Simulation summary

PBEsol predicts that the (100) surface of InGaS2 (Pmn21) (7.5 Å film) has a specific surface energy of 0.54 J/m².